Computed values

## Cs2TeI4 (I4/mmm, No. 139), Sb-on-Te substitution, 1 in 4
r2SCAN meta-GGA results
total spin magnetic moment of the cell: 1 Bohr magnetons
largest atomic spin magnetic moment: 0.527 Bohr magnetons

## Nb2SrBa3O9 (P-3m1, No. 164), Re-on-Nb substitution, 16.7% Re
DFT-LDA results
total spin magnetic moment of the cell: 2 Bohr magnetons
largest atomic spin magnetic moment: 1.141 Bohr magnetons

## MnBa2O3 (C2/c, No. 15), La-on-Ba substitution (site 2 of 2), 1 in 8
r2SCAN meta-GGA results
remark: not the ground state
total spin magnetic moment of the cell: 19 Bohr magnetons
largest atomic spin magnetic moment: 3.993 Bohr magnetons

## NaO (P63/mmc), N substituting for O, 1 in 16
r2SCAN+D3(BJ) results
total spin magnetic moment of the cell: 1 Bohr magnetons
largest atomic spin magnetic moment: 0.427 Bohr magnetons

## GaAl3As4 (P3m1), neutral Ga-on-As antisite (site 4 of 4), 32-atom cell
mBJ results
remark: doubtful
total spin magnetic moment of the cell: 0.000 Bohr magnetons

## Zn3Hg2Cd2Te7 (Cm, No. 8), Bi-on-Te substitution (site 2 of 7), 1 in 21
GGA-PBEsol results
remark: doubtful: the moment doesn't fit the electron count, so bands are partly filled on this k-mesh
total spin magnetic moment of the cell: 0.523 Bohr magnetons
largest atomic spin magnetic moment: 0.079 Bohr magnetons

## In3Al2P2As3 (Imm2), neutral As interstitial, 30-atom cell
GGA-PBEsol results
remark: doubtful
total spin magnetic moment of the cell: 0.491 Bohr magnetons
largest atomic spin magnetic moment: 0.075 Bohr magnetons

## CdCu2GeSe2Te2 (C2, No. 5), Fe-on-Ge substitution, 1 in 4
EV93 results
total spin magnetic moment of the cell: 3.995 Bohr magnetons
largest atomic spin magnetic moment: 3.314 Bohr magnetons

## Ga2In2SeTe3 (P3m1, No. 156), Cd-on-In substitution (site 1 of 2), 1 in 8
DFT-LDA results
remark: doubtful
total spin magnetic moment of the cell: 0.423 Bohr magnetons
largest atomic spin magnetic moment: 0.019 Bohr magnetons

## SiO2 (P-1), Mg substituting for Si (site 2 of 2), 1 in 12
LAK results
total spin magnetic moment of the cell: 2 Bohr magnetons
largest atomic spin magnetic moment: 0.461 Bohr magnetons

## SnTeS4 (Pmn2_1, No. 31), Bi-on-Te substitution, 1 in 4
SCAN+rVV10 results
remark: doubtful: the moment doesn't fit the electron count, so bands are partly filled on this k-mesh
total spin magnetic moment of the cell: 0.555 Bohr magnetons
largest atomic spin magnetic moment: 0.062 Bohr magnetons

## cadmium polonide (F-43m, No. 216), neutral Cd-on-Po antisite defect, 32-atom cell
SCAN0 results
remark: doubtful
total spin magnetic moment of the cell: 0.000 Bohr magnetons

## LaRbSiC4N8 (I-4, No. 82), neutral C vacancy, 30-atom cell
r2SCAN meta-GGA results
total spin magnetic moment of the cell: 2 Bohr magnetons
largest atomic spin magnetic moment: 0.674 Bohr magnetons

## Ba2GeP2 (P2_1/c, No. 14), B-on-Ge substitution, 1 in 8
B1WC results
total spin magnetic moment of the cell: 0.993 Bohr magnetons
largest atomic spin magnetic moment: 0.112 Bohr magnetons

## CaPb2Br6, neutral Br vacancy (next to 1 Ca and 2 Pb) in a sheet, 27-atom cell
r2SCAN+rVV10 results
total spin magnetic moment of the cell: 1 Bohr magnetons
largest atomic spin magnetic moment: 0.180 Bohr magnetons

## Hg4Ag5P8Cl5 (C2/m, No. 12), neutral Ag vacancy (3-fold site), 44-atom cell
GGA-PBEsol results
remark: doubtful: the moment doesn't fit the electron count, so bands are partly filled on this k-mesh
total spin magnetic moment of the cell: 0.814 Bohr magnetons
largest atomic spin magnetic moment: 0.140 Bohr magnetons

## Al4In3N7 (Imm2, No. 44), C-on-N substitution (next to 3 Al and 1 In), 1 in 14
SOGGA11-X results
total spin magnetic moment of the cell: 1 Bohr magnetons

## TiMnO4 (P2/c), neutral Mn-on-Ti antisite, 24-atom cell
DFT-LDA results
remark: not the ground state
total spin magnetic moment of the cell: 15 Bohr magnetons
largest atomic spin magnetic moment: 2.657 Bohr magnetons

## pseudobrookite-type aluminium titanate, Ru-on-Ti substitution, 1 in 6
r2SCAN meta-GGA results
total spin magnetic moment of the cell: 2 Bohr magnetons
largest atomic spin magnetic moment: 1.239 Bohr magnetons

## Ga2S2Te (I41md), Bi substituting for Te, 1 in 8
BEEF-vdW results
total spin magnetic moment of the cell: 1 Bohr magnetons
largest atomic spin magnetic moment: 0.388 Bohr magnetons

## zircon (ZrSiO4), Rh-on-Si substitution, 1 in 6
r2SCAN+D3(BJ)-ATM results
total spin magnetic moment of the cell: 1 Bohr magnetons
largest atomic spin magnetic moment: 0.504 Bohr magnetons

## AgIn4AlTe8 (P-42m), Sb substituting for Te (next to 1 Ag and 2 In), 1 in 16
DFT-LDA results
remark: doubtful
total spin magnetic moment of the cell: 0.005 Bohr magnetons
largest atomic spin magnetic moment: 0.002 Bohr magnetons

## Zn2MgSSe2 (I-4m2, No. 119), Sb-on-Se substitution, 1 in 10
r2SCAN meta-GGA results
total spin magnetic moment of the cell: 1 Bohr magnetons
largest atomic spin magnetic moment: 0.294 Bohr magnetons

## Re6Cs4Se13 (C2/c, No. 15), Os-on-Re substitution (site 2 of 3), 1 in 12
GGA-PBEsol results
total spin magnetic moment of the cell: 1 Bohr magnetons
largest atomic spin magnetic moment: 0.247 Bohr magnetons

## ThK2F6 (P-62m, No. 189), neutral K vacancy, 27-atom cell
GGA-PBEsol results
total spin magnetic moment of the cell: 1 Bohr magnetons
largest atomic spin magnetic moment: 0.122 Bohr magnetons

## Bi2Ca2O7 (Imma, No. 74), Ge-on-Bi substitution (site 2 of 2), 1 in 8
r2SCAN meta-GGA results
total spin magnetic moment of the cell: 1 Bohr magnetons
largest atomic spin magnetic moment: 0.190 Bohr magnetons

## ilmenite nickel titanium oxide (R-3, No. 148), K-on-Ti substitution, 1 in 8
r2SCAN-L results
remark: not the ground state
total spin magnetic moment of the cell: 13 Bohr magnetons
largest atomic spin magnetic moment: 1.579 Bohr magnetons

## Sc3InS6 (R3), As substituting for S (site 2 of 2), 1 in 24
DFT-LDA results
total spin magnetic moment of the cell: 1 Bohr magnetons
largest atomic spin magnetic moment: 0.639 Bohr magnetons

## cubic CaSiO3 perovskite (Pm-3m), Nb substituting for Ca, 1 in 8
GGA-PBEsol results
total spin magnetic moment of the cell: 2.926 Bohr magnetons
largest atomic spin magnetic moment: 2.042 Bohr magnetons

## Sc4InAlN6 (P3m1), C substituting for N (site 1 of 6), 1 in 24
r2SCAN+rVV10 results
remark: doubtful
total spin magnetic moment of the cell: 0.062 Bohr magnetons
largest atomic spin magnetic moment: 0.028 Bohr magnetons

## ecandrewsite (zinc metatitanate), Ir-on-Ti substitution, 25% Ir
HSE06 hybrid DFT results
total spin magnetic moment of the cell: 1 Bohr magnetons
largest atomic spin magnetic moment: 0.625 Bohr magnetons

## IrCsS2 (P6_3/mmc, No. 194), As-on-S substitution, 1 in 16
r2SCAN+D3(BJ) results
remark: doubtful: the moment doesn't fit the electron count, so bands are partly filled on this k-mesh
total spin magnetic moment of the cell: 0.778 Bohr magnetons
largest atomic spin magnetic moment: 0.133 Bohr magnetons